Calculated properties

At the HSEsol level, Si substituting for Zn in Ti2ZnN (P63/mmc) (12.5% Si) shows a density of states within about 0.4 eV of the Fermi energy of 0.312 states/eV per atom.
At the TM level, the neutral Pt vacancy (site 2 of 4) in CaLa3Pt8 (R3m) (cell size N_atoms = 48) shows a density of states within about 0.4 eV of the Fermi energy of 0.540 states/eV per atom.
At the HSE level, Y on the La site in MgLa2Zn (P4/mmm) (on 1 of 16 sublattice sites) shows a density of states within about 0.4 eV of the Fermi energy of 0.776 states/eV per atom.
According to OFR2, the neutral Mo vacancy (site 1 of 2) in ZrWMo2S8 (P3m1) (cell size N_atoms = 36) (remark: doubtful: the cells may differ in a second way, such as a distortion that only some of them made, so their differences needn't come from the stated change) has a density of states within about 0.4 eV of the Fermi energy of 0.184 states/eV per atom.
At the GGA-PBEsol level, Zr substituting for Sc in Sc3Pt3CuGe2 (P31m) (1 in 9) shows a density of states within about 0.4 eV of the Fermi energy of 0.545 states/eV per atom.
At the OFR2 level, As on the Pd site in TaPd2 (Immm) (on 1 of 18 sublattice sites) shows a density of states within about 0.4 eV of the Fermi energy of 0.540 states/eV per atom.
At the r²SCAN level, Mn on the Pt site (5-fold site) in MoPt2Si3 (Pmc21) (x_Mn = 25%) shows a density of states within about 0.4 eV of the Fermi energy of 0.259 states/eV per atom, a near-E_F spin polarization of -22.77 %, a total spin moment m_s of the cell of 2.902 μ_B and a largest on-site spin moment of 3.032 μ_B.
According to GGA-PBEsol, FeSi-type PtAl has a density of states within about 0.4 eV of the Fermi energy of 0.239 states/eV per atom.
According to r²SCAN+SOC, Au3Ag2In4 (P3m1) has a density of states within about 0.4 eV of the Fermi energy of 0.342 states/eV per atom.
According to r²SCAN, the neutral Ge vacancy (8-fold site) in Ru3PtNi3Ge4 (P3m1) (cell size N_atoms = 33) has a density of states within about 0.4 eV of the Fermi energy of 0.734 states/eV per atom.
According to HSE, Zr3TiCo4Ge4 (Cm) has a density of states within about 0.4 eV of the Fermi energy of 0.470 states/eV per atom and a mixing energy relative to TiCoGe and ZrCoGe in the P63mc structure of -7.135 meV atom⁻¹.
At the DFT-LDA level, La6Sn2NO (Fm-3m) shows a density of states within about 0.4 eV of the Fermi energy of 0.690 states/eV per atom.